Computed values

tetragonal ordered Ba$_{0.75}$Sr$_{0.25}$HfO$_3$ [#139] / DFT (r2SCAN) / average volume per atom 14.4 Å³ per atom
rhombohedral GaTe [#166] / the study of doping limits (r²SCAN+rVV10, against HSE06's band edges) / p-type doping limit relative to the valence band maximum -1.28 eV / n-type doping limit below the CBM -0.32 eV
Tl2GeS2 [P-3m1] / vdW-DF3-opt2 / total magnetic moment per atom 0.00 μ_B/atom
tetragonal LiBeGaAs$_2$ [#115] / DFT (r2SCAN) / bulk modulus K 70 GPa
trigonal ordered Mg$_{0.75}$Zn$_{0.25}$Te$_{0.25}$Se$_{0.75}$ [#156] / r²SCAN+rVV10 / bulk modulus K 51 GPa
h-MgO, ion: O, by: vacancy, directions: 3 / HSE06 (on a learned potential's structures, which DFT didn't relax again where its forces were small, with any size correction from that potential's own relaxations, and in HSE06's lattice) (remark: here with no correction for the supercell's size) / O vacancy migration barrier for 3D diffusion (HSE06) 1.75 eV
monoclinic Ca$_8$Mg$_5$Fe$_2$Si$_{16}$O$_{48}$ [#5] / r²SCAN+U / shear modulus G 68 GPa / Young's modulus of elasticity 170 GPa
monoclinic YZrGe$_2$ [#11] / DFT (r2SCAN) / bulk modulus K 103 GPa
(112) tetragonal LiHfRh$_4$Ga$_2$ surface [#123] / DFT (r2SCAN) / γ$_{surf}$ 1.89 J m-2
B2 LiPd / DFT (r2SCAN) / shear modulus G 32.2 GPa / Young's modulus of elasticity 85.4 GPa
tetragonal Rb$_2$K$_2$OCl$_2$ [#139] / r²SCAN+rVV10 / shear modulus G 9 GPa / Young's modulus of elasticity 24 GPa
orthorhombic ordered Cs$_{0.5}$K$_{0.5}$InF$_3$ [#31] / hybrid DFT (HSE06) / calculated energy band gap 4.31 eV
trigonal Lu$_3$C [#164] / DFT-LDA / shear modulus G 32 GPa / Young's modulus of elasticity 84 GPa
ZrCoAl2 [Cmcm] / DFT (r2SCAN) / average volume per atom 15.6 Å³ per atom
rhombohedral Fe$_4$Ni$_5$Al$_{10}$ [#166] / DFT (r2SCAN) / formation energy -0.45 eV/atom
trigonal Sr$_5$Ir$_2$O$_9$ [#150] / DFT (r2SCAN) / average volume per atom 14.4 Å³ per atom